CsAgAsCl6 (C2, monoclinic), under uniaxial strain of +0.5% in the [001] direction by r²SCAN+SOC (remark: doubtful: the average over energy may be far from the value at the Fermi level itself, and can even change the other way) → density of states N(E) averaged over approximately EF ± 0.2 eV 0.581 states/eV per atom
ZnTl2Se4 (I-42m, tetragonal) by MGGAC → hole effective mass mh* harmonically averaged over directions 0.283 m0
PtS2 (R-3m), -3.6% biaxial strain in the (0001) plane, other dimensions held by MACE-MPA-0+D3(BJ) (machine-learned potential) → ΔE vs. the undeformed cell 45.45 meV atom⁻¹, average in-plane stress (tensile positive) -12.07 GPa
Ba2Nb2O7 (C2/m, monoclinic) by HSE06 hybrid DFT → calculated energy band gap 5.87 eV
Ca2Cu (I4/mmm) by DFT (PBEsol) → lowest optical phonon frequency at Γ (imaginary shown as negative) 106.4 cm-1, ab-plane electron-phonon resistivity at 300 K 14.35 μΩ-cm, 300 K lattice-scattering resistivity along c 13.04 μΩ-cm, dimensionless electron–phonon coupling λel-ph 0.263, electron mean free path at 300 K 10.21 nm
Zr3Ga (P63/mmc, hexagonal) by DFT (PBEsol) → ΔEf -0.35 eV/atom
GaAlS3 (R32, rhombohedral) by r2SCAN meta-GGA → compression modulus 103 GPa
Zr4CN3 (P-3m1, trigonal) by HISS → density of states N(E) averaged over approximately EF ± 0.2 eV 0.208 states/eV per atom
Sn3GeS2Se6 (P3m1), +1.6% biaxial strain in the (0001) plane, other dimensions held by r²SCANh → calculated energy band gap 0.85 eV
Cd3Hg2ZnS6 (P3m1, trigonal) by HSE06 hybrid DFT → volume 24.7 Å³ per atom
Na2HgSiS3Se (Cm, monoclinic) by HSE06 hybrid DFT → calculated direct band gap 2.630 eV
ordered W0.5Mo0.5Ge2 (C2/m, monoclinic) by DFT (PBEsol) → electron-phonon resistivity at 300 K 34.2 μΩ-cm